First-principles data

At the r2SCAN meta-GGA level, antimony interstitial in amorphous Ru₈₀P₂₀ (relaxed from the largest voids, site-averaged) (remark: not checked against measurements; a learned potential made the glass; other atoms move most in some hops) shows a saddle-point solution energy of the lowest-barrier hop vs. bulk Sb of 2.47 eV. At the RPBE on r2SCAN geometries level, palladium interstitial in amorphous Ni₅₅W₄₅ (relaxed from the largest voids, site-averaged) (remark: not checked against measurements; a learned potential made the glass; other atoms move most in some hops) shows a saddle-point solution energy of the lowest-barrier hop vs. bulk Pd of 2.21 eV. At the PBEsol on r2SCAN geometries level, gold interstitial in amorphous TaN (relaxed from the largest voids, site-averaged) (remark: the same calculation in r2SCAN missed its lab check; a learned potential made the glass; an estimate, as the glass settled further at some sites; a lower path may be missing; single hops understate the barrier to diffusion) shows a saddle-point solution energy of the lowest-barrier hop vs. bulk Au of 3.79 eV. According to RPBE on r2SCAN geometries, an extra V atom in amorphous Ta50C25N25 (relaxed from the largest voids, mean over sites) (remark: the same calculation in r2SCAN missed its lab check; a learned potential made the glass; an estimate, as the glass settled further at some sites; the glass settled further at some sites; single hops understate the barrier to diffusion) has a saddle-point solution energy of the lowest-barrier hop vs. bulk V of 1.60 eV. At the RPBE on r2SCAN geometries level, copper interstitial in amorphous Ta₃₆Si₁₄N₅₀ (relaxed from the largest voids, site-averaged) (remark: the same calculation in r2SCAN missed its lab check; a learned potential made the glass; other atoms move most in some hops; some hops end in hardly any well; the glass settled further at some sites; an estimate, as the glass settled further at some sites; single hops understate the barrier to diffusion) shows a saddle-point solution energy of the lowest-barrier hop vs. bulk Cu of 1.77 eV.